Calculated properties

Hf5SnSb2 (I4/mcm) by SevenNet-l3i5 (machine-learned potential) => K_0 121 GPa
CsAsS3 (Immm) by AM05 (remark: doubtful: it includes the strain energy of another functional's geometry) => enthalpy of formation -0.47 eV per atom
PuTe2 (P4/nmm) by BEEF-vdW (remark: doubtful: it includes the strain energy of another functional's geometry) => enthalpy of formation -0.99 eV per atom
TaPt2(110) surface (I4/mmm), 9.5 Å film by AM05 => WF 4.66 eV
Ag2ZnSiO4(100) surface (I-4), 7.4 Å film by hybrid DFT (HSE06) => calculated lowest direct bandgap 2.289 eV
Cu2ZnI4 (I-42m) by DFT-PBEsol => Debye temperature from elastic constants 162.5 K
Ta3NbMoS10 (Cm), P dopant on a S site (site 7 of 10), 1 in 30 by r²SCAN+D3(BJ) => energy of substitution 2.22 eV
ScHfAg(001) surface (Pnma), 12.1 Å film by WC => density of states within about 0.2 eV of the Fermi energy 1.720 states/eV per atom